Computed values

We ran B3LYP-D4/C-PCM on the first intermediate in the aqueous oxidation of the Ge-Si bond of Ge(OH)3-SiH3 (a cluster model of SiGe) by H2O2 with NH3 (3 further explicit waters, etchant at 1 mol/L, its parts already together, multistep oxidation; at this point: with the bond whole) and found that its Ge-Si distance (bond to the leaving group) is 2.738 Å.
We ran B3LYP-D4/C-PCM on the intermediate in the aqueous cleavage of the Ge-Si bond of Ge(SiH3)3-SiH3 (a cluster model of SiGe) by F⁻ with NH4⁺ (3 further explicit waters, etchant at 1 mol/L, its parts already together, direct path with no adduct; at this point: with the bond broken and a new group on the center) and found that its Ge-Si distance (bond to the leaving group) is 4.249 Å.
When the first transition state in the aqueous oxidation of the Ge-Si bond of Ge(SiH3)3-SiH3 (a cluster model of SiGe) by H2O2 with NH3 (3 further explicit waters, etchant at 1 mol/L, its parts already together, multistep oxidation; at this point: Si-O forms) is calculated with B3LYP-D4/C-PCM, the Ge-Si distance (bond to the leaving group) is 2.389 Å and the magnitude of the imaginary frequency is 61 cm-1.
When the second intermediate in the cleavage of the Ge–Si bond of the SiGe cluster model Ge(SiH3)(OH)2-SiH3 by OH⁻ in aqueous solution (no further explicit waters, etchant at 1 mol/L, associative path; at this point: with the bond broken and a new group on the center) is calculated with B3LYP-D4/C-PCM, the Ge-Si distance (bond to the leaving group) is 4.141 Å.
We ran B3LYP-D4/C-PCM on the Ge(OH)F2-SiH3 cluster model of SiGe at the first transition state of germanium–silicon bond scission by OH⁻ in water (3 further explicit waters, etchant at 1 mol/L, associative path; at this point: Ge-O forms and H transfer) and found that its Ge-Si distance (bond to the leaving group) is 2.384 Å, its magnitude of the imaginary frequency is 79 cm-1, its Ge-O distance (forming bond) is 2.402 Å and its angle between the forming bond and the bond to the leaving group is 79 degrees.
We ran B3LYP-D4/C-PCM on the first intermediate in the aqueous cleavage of the Ge-Si bond of Ge(OH)-Si at a corner of a ten-atom cage cut from silicon and capped with H, as on a (111) face, with Si elsewhere (a cluster model of SiGe) by OH⁻ (3 further explicit waters, etchant at 1 mol/L, associative path; at this point: adduct) and found that its Ge-Si distance (bond to the leaving group) is 2.408 Å.
We ran B3LYP-D4/C-PCM on the third transition state in the aqueous oxidation of the Ge-Si bond of Ge(OH)2F-SiH3 (a cluster model of SiGe) by peracetic acid (3 further explicit waters, etchant at 1 mol/L, multistep oxidation; at this point: Ge-O forms, Ge-Si breaks, O-O breaks and H transfer) and found that its Ge-Si distance (bond to the leaving group) is 2.555 Å, its magnitude of the imaginary frequency is 158 cm-1, its Ge-O distance (forming bond) is 2.663 Å and its angle between the forming bond and the bond to the leaving group is 42 degrees.
We ran B3LYP-D4/C-PCM on Int-1 in the solution-phase oxidation of the Ge-Si bond in the SiGe model Ge(SiH3)(OH)2-SiH3 by H2O2 in water (6 further explicit waters, etchant at 1 mol/L, multistep oxidation; at this point: with the bond whole) and found that its Ge-Si distance (bond to the leaving group) is 2.418 Å.